Simulation summary

Q: What does r2SCAN ΔSCF on HSE06 geometries give for an Al atom (bonded to 4 O at 1.75 to 1.79 Å; 1.9 Å from the defect's centre; 3.3 Å into the amorphous Al2O3 from the interface) at an O vacancy (charge 0; 1.7 Å into the amorphous Al2O3 from the interface) in a stack of Al<sub>2</sub>O<sub>3</sub> on In<sub>0.5</sub>Ga<sub>0.5</sub>As(001) with cation termination (remark: atoms' shifts narrowly missed their lab check; one small model of the interface; the alloy is an ordered stand-in; includes a wider rearrangement of the stack; its carriers may lie in a trap of the stack's own; the frozen core made Al's shifts 12% off in test molecules)?
A: The core-level shift (CLS) of Al 2p from its mean binding energy inside the pristine (defect-free) amorphous Al<sub>2</sub>O<sub>3</sub> is 0.50 eV.

Task: estimate the HSE06 ΔSCF on r2SCAN geometries result for Al on Sc's site next to Zr on Sc's site in cubic Sc2O3 (Ia-3) (charge -1, on the Sc site with 6 O at 2.12 Å and the Sc site with 6 O at 2.08 to 2.16 Å, atom: Al with 6 O at 1.89 to 1.99 Å, part of the defect) (remark: such values missed their lab check, which had only other elements).
Answer: Al 2p BE shift referenced to the aluminum-on-scandium defect with charge 0 -0.37 eV

Task: estimate the PBEsol ΔSCF on HSE06 geometries result for an Al atom (bonded to 5 O at 1.76 to 2.04 Å; 3.2 Å from the defect's centre; 3.8 Å into the amorphous Al2O3 from the interface) at an O vacancy (charge +2; 1.9 Å into the amorphous Al2O3 from the interface) in a stack of non-crystalline Al<sub>2</sub>O<sub>3</sub> on the (-201) plane of beta-phase Ga<sub>2</sub>O<sub>3</sub> (remark: atoms' shifts narrowly missed their lab check; one small model of the interface; the glass has partly ordered; the frozen core made Al's shifts 12% off in test molecules).
Answer: ΔBE (Al 2p, same atom, with defect minus without) 1.36 eV, initial-state part of the defect-induced Al 2p BE shift (same atom, with vs. without the defect) 1.37 eV and core-hole screening contribution to the Al 2p shift with respect to the same atom in the absence of the defect -0.01 eV

Q: What does PBEsol ΔSCF on HSE06 geometries give for an Al atom (bonded to 4 O at 1.81 to 1.93 Å and 1 N at 1.84 Å; bonded to the added N; 3.4 Å into the amorphous Al2O3 from the interface) at an O vacancy with added N (charge 0; spin moment 1 μB; 5.2 Å into the amorphous Al2O3 from the interface) in a stack of bilayer of a-Al<sub>2</sub>O<sub>3</sub> on top of a-InGa<sub>3</sub>Zn<sub>2</sub>O<sub>8</sub> (remark: atoms' shifts narrowly missed their lab check; one small model of the interface; the mean of any spin-split line; includes a wider rearrangement of the stack; the frozen core made Al's shifts 12% off in test molecules)?
A: The ΔBE (Al 2p, same atom, with defect minus without) is -0.88 eV.

Q: What does HSE06 ΔSCF on r2SCAN geometries give for Ag on Zn's site next to Al on Zn's site in wurtzite ZnO (P63mc) (charge 0, atom: Al with 4 O at 1.74 to 1.80 Å, part of the defect) (remark: such values missed their lab check, which had only other elements)?
A: The Al 2p BE shift referenced to the aluminum-on-zinc defect with charge +1 is -0.58 eV.

Task: estimate the r2SCAN ΔSCF on HSE06 geometries result for an Al atom (bonded to 5 O at 1.82 to 2.06 Å; 2.3 Å from the defect's centre; 5.5 Å into the amorphous Al2O3 from the other interface) at an O vacancy (charge +2; 4.2 Å into the amorphous Al2O3 from the interface) in a stack of bilayer of a-Al<sub>2</sub>O<sub>3</sub> on top of a-In<sub>3</sub>GaZn<sub>2</sub>O<sub>8</sub> (remark: atoms' shifts narrowly missed their lab check; one small model of the interface; includes a wider rearrangement of the stack; an unsure alignment; the frozen core made Al's shifts 12% off in test molecules).
Answer: ΔBE (Al 2p, same atom, with defect minus without) 0.70 eV

Q: What does PBEsol ΔSCF on HSE06 geometries give for an Al atom (bonded to 4 O at 1.72 to 1.87 Å; bonded to the added O; 3.8 Å into the amorphous Al2O3 from the interface) at interstitial O (charge 0; 2.3 Å into the amorphous Al2O3 from the interface) in a stack of bilayer of a-Al<sub>2</sub>O<sub>3</sub> on top of a-InGaZnO<sub>4</sub> (remark: atoms' shifts narrowly missed their lab check; one small model of the interface; includes a wider rearrangement of the stack; atoms move off their sites; the frozen core made Al's shifts 12% off in test molecules)?
A: The core-level shift (CLS) of Al 2p from its mean binding energy inside the pristine (defect-free) amorphous Al<sub>2</sub>O<sub>3</sub> is 0.34 eV, the initial-state Al 2p CLS vs. the mean line of the defect-free a-Al<sub>2</sub>O<sub>3</sub> interior is 0.29 eV and the final-state contribution to the Al 2p core-level shift relative to the mean line inside defect-free amorphous Al<sub>2</sub>O<sub>3</sub> is 0.05 eV.

Task: estimate the HSE06 ΔSCF result for an Al atom (bonded to 4 O at 1.71 to 1.81 Å; 2.5 Å from the defect's centre; 0.7 Å into the amorphous Al2O3 from the interface) at an O vacancy (charge +2; 1.9 Å into the amorphous Al2O3 from the interface) in a stack of amorphous Al2O3 on bixbyite In2O3(001) (remark: atoms' shifts narrowly missed their lab check; one small model of the interface; includes a wider rearrangement of the stack; the frozen core made Al's shifts 12% off in test molecules).
Answer: ΔBE (Al 2p, same atom, with defect minus without) 0.58 eV

Q: What does r2SCAN ΔSCF on HSE06+D3(BJ) geometries give for an Al atom (bonded to 4 O at 1.71 to 1.89 Å; 1.7 Å from the defect's centre; 2.0 Å into the amorphous Al2O3 from the interface) at an O dangling bond (backed by two Al) (charge -1; 1.3 Å into the amorphous Al2O3 from the interface) in a stack of a-Al<sub>2</sub>O<sub>3</sub>/ML-WSe<sub>2</sub> (remark: atoms' shifts narrowly missed their lab check; one small model of the interface; the frozen core made Al's shifts 12% off in test molecules)?
A: The ΔBE (Al 2p, same atom, with defect minus without) is -1.19 eV.

Task: estimate the LAK ΔSCF on r2SCAN geometries result for an Al atom (bonded to 3 O at 1.75 to 1.79 Å and 1 N at 1.76 Å; 2.4 Å into the amorphous Al2O3 from the electrode's outer plane) in a stack of amorphous Al2O3 between TaN(001) electrodes (remark: atoms' shifts narrowly missed their lab check; one small model of the interface; the stack has a lower, rebuilt form; the shift's zero is unsure by a few tenths of an eV; the frozen core made Al's shifts 12% off in test molecules).
Answer: core-level shift (CLS) of Al 2p from its mean binding energy in amorphous Al<sub>2</sub>O<sub>3</sub> between 3 and 5.5 Å from the metal -1.25 eV

Task: estimate the r2SCAN ΔSCF result for the Li-H pair (Li<sub>Al</sub>–H<sub>i</sub>) in wurtzite AlN (P6<sub>3</sub>mc, no. 186) (charge -1, atom: Al with 4 N at 1.84 to 1.92 Å and 1 Li at 2.57 Å, 2.6 Å from the defect) (remark: such values missed their lab check, which had only other elements).
Answer: Al 2p core-electron binding energy shift (ΔCEBE) relative to the pristine lattice -0.72 eV, initial-state Al 2p binding-energy shift with respect to the pristine crystal -0.71 eV and final-state contribution to the Al 2p core-level shift relative to the perfect crystal -0.01 eV

Task: estimate the r2SCAN ΔSCF on HSE06 geometries result for an Al atom (bonded to 4 O at 1.70 to 1.83 Å; 2.5 Å from the defect's centre; 4.5 Å into the amorphous Al2O3 from the interface at the Ga face (0001) of Al0.25Ga0.75N) at interstitial H (charge -1; 3.4 Å into the amorphous Al2O3 from the interface at the Ga face (0001) of Al0.25Ga0.75N) in a stack of Al2O3 on Al0.25Ga0.75N(0001) (remark: atoms' shifts narrowly missed their lab check; one small model of the interface; the glass has partly ordered; the frozen core made Al's shifts 12% off in test molecules).
Answer: ΔBE (Al 2p, same atom, with defect minus without) -0.15 eV

Task: estimate the r2SCAN ΔSCF result for the Al-F pair (Al<sub>Ge</sub>–F<sub>O</sub>) in alpha-quartz GeO<sub>2</sub> (charge 0, atom: Al with 3 O at 1.70 to 1.72 Å and 1 F at 1.87 Å, part of the defect) (remark: such values missed their lab check, which had only other elements).
Answer: Al 2p BE shift referenced to the aluminum-on-germanium defect with charge -1 1.65 eV, initial-state contribution to the Al 2p core-level shift relative to substitutional Al on the Ge site in charge state -1 1.55 eV and final-state screening term in ΔE<sub>B</sub>(Al 2p) relative to Al_Ge(q = -1) 0.10 eV

Q: What does r2SCAN ΔSCF on HSE06 geometries give for an Al atom (bonded to 4 O at 1.71 to 1.72 Å; 2.2 Å from the defect's centre; 1.5 Å into the amorphous Al2O3 from the interface) at an O vacancy (charge +2; 2.0 Å into the amorphous Al2O3 from the interface) in a stack of bilayer of a-ZrO<sub>2</sub> on top of a-Al<sub>2</sub>O<sub>3</sub> (remark: atoms' shifts narrowly missed their lab check; one small model of the interface; includes a wider rearrangement of the stack; the frozen core made Al's shifts 12% off in test molecules)?
A: The core-level shift (CLS) of Al 2p from its mean binding energy inside the pristine (defect-free) amorphous Al<sub>2</sub>O<sub>3</sub> is -0.23 eV.

Task: estimate the PBEsol ΔSCF on HSE06 geometries result for an Al atom (bonded to 4 O at 1.70 to 1.80 Å; 2.7 Å from the defect's centre; 1.4 Å into the amorphous InGaZn4O7 from the interface) at an O vacancy with added N (charge +2; spin moment 1 μB; 0.6 Å into the amorphous InGaZn4O7 from the interface) in a stack of bilayer of a-Al<sub>2</sub>O<sub>3</sub> on top of a-InGaZn<sub>4</sub>O<sub>7</sub> (remark: atoms' shifts narrowly missed their lab check; one small model of the interface; the mean of any spin-split line; includes a wider rearrangement of the stack; the frozen core made Al's shifts 12% off in test molecules).
Answer: ΔBE (Al 2p, same atom, with defect minus without) 0.42 eV

Task: estimate the r2SCAN ΔSCF result for the Be-Te pair (Be<sub>Al</sub>–Te<sub>As</sub>) in zincblende AlAs (charge 0, atom: Al with 3 As at 2.44 Å and 1 Te at 2.67 Å, 2.7 Å from the defect) (remark: such values missed their lab check, which had only other elements; one k-point can split like atoms by about 0.3 eV).
Answer: Al 2p core-electron binding energy shift (ΔCEBE) relative to the pristine lattice 0.23 eV, initial-state Al 2p binding-energy shift with respect to the pristine crystal 0.24 eV and final-state contribution to the Al 2p core-level shift relative to the perfect crystal -0.01 eV

Task: estimate the PBEsol ΔSCF on r2SCAN geometries result for the N-vacancy pair (N<sub>O</sub>–V<sub>La</sub>) in rhombohedral AlLaO<sub>3</sub> (R-3c, no. 167) (charge +2, atom: Al with 5 O at 1.77 to 1.89 Å, 2.1 Å from the defect) (remark: such values missed their lab check, which had only other elements).
Answer: Al 2p core-electron binding energy shift (ΔCEBE) relative to the pristine lattice 0.31 eV

Q: What does PBEsol ΔSCF on r2SCAN geometries give for the Al-La pair (Al<sub>Hf</sub>–La<sub>Zr</sub>) in HfO<sub>4</sub>Zr (Pc, no. 7) (polar orthorhombic phase, Hf and Zr in alternate (001) planes, charge -2, atom: Al with 5 O at 1.82 to 2.01 Å, part of the defect) (remark: such values missed their lab check, which had only other elements)?
A: The Al 2p BE shift referenced to the aluminum-on-hafnium defect with charge -1 is -0.23 eV.

Task: estimate the PBEsol ΔSCF on HSE06 geometries result for an Al atom (bonded to 4 O at 1.76 to 1.81 Å; 2.6 Å from the defect's centre; 3.3 Å into the amorphous Al2O3 from the interface) at an O vacancy (charge +2; 5.2 Å into the amorphous Al2O3 from the interface) in a stack of bilayer of a-Al<sub>2</sub>O<sub>3</sub> on top of a-SiO<sub>2</sub> (remark: atoms' shifts narrowly missed their lab check; one small model of the interface; includes a wider rearrangement of the stack; the frozen core made Al's shifts 12% off in test molecules).
Answer: core-level shift (CLS) of Al 2p from its mean binding energy inside the pristine (defect-free) amorphous Al<sub>2</sub>O<sub>3</sub> 0.83 eV, initial-state Al 2p CLS vs. the mean line of the defect-free a-Al<sub>2</sub>O<sub>3</sub> interior 0.77 eV and final-state contribution to the Al 2p core-level shift relative to the mean line inside defect-free amorphous Al<sub>2</sub>O<sub>3</sub> 0.06 eV

Task: estimate the r2SCAN ΔSCF on HSE06 geometries result for an Al atom (bonded to 3 O at 1.84 to 1.85 Å; 1.8 Å from the defect's centre; at the interface) at an O vacancy (charge 0; 0.5 Å into the amorphous HfO2 from the interface) in a stack of bilayer of a-HfO<sub>2</sub> on top of a-Al<sub>2</sub>O<sub>3</sub> (remark: atoms' shifts narrowly missed their lab check; one small model of the interface; the frozen core made Al's shifts 12% off in test molecules).
Answer: ΔBE (Al 2p, same atom, with defect minus without) -1.34 eV

Task: estimate the PBEsol ΔSCF on r2SCAN geometries result for an Al atom (bonded to 3 O at 1.84 to 1.87 Å; 1.6 Å from the defect's centre; 3.6 Å into the amorphous Al2O3 from the electrode's outer plane) at an O vacancy (2.2 Å into the amorphous Al2O3 from the electrode's outer plane) in a stack of amorphous Al<sub>2</sub>O<sub>3</sub> capacitor with TiN(001) electrodes (remark: atoms' shifts narrowly missed their lab check; one small model of the interface; the stack has a lower, rebuilt form; the shift's zero is unsure by a few tenths of an eV; the frozen core made Al's shifts 12% off in test molecules).
Answer: Al 2p XPS chemical shift from the mean binding energy 3–5.5 Å from the metal electrode in defect-free amorphous Al<sub>2</sub>O<sub>3</sub> -0.61 eV, initial-state part of the Al 2p XPS chemical shift, measured from the mean line position 3–5.5 Å away from the metal in amorphous Al<sub>2</sub>O<sub>3</sub> with the defect absent 0.30 eV and Al 2p core-level shift due to final-state effects, taking as reference the mean line 3 to 5.5 Å from the metal in the defect-free amorphous Al<sub>2</sub>O<sub>3</sub> layer -0.91 eV